First-principles data

4H-SiC, boron–vacancy complex (B_Si–V_C), 4H polytype, charge 0, spin 1/2, on the hexagonal site of C and the quasi-cubic site of Si, about Cs symmetry, nucleus: Si with 3 C at 1.88 Å, with the most spin by r2SCAN on HSE06 geometries (remark: the isotropic part lacks core polarization) => isotropic hyperfine constant a(²⁹Si) -437 MHz, ²⁹Si anisotropic hyperfine parameter b (with A∥ = a + 2b) -51.4 MHz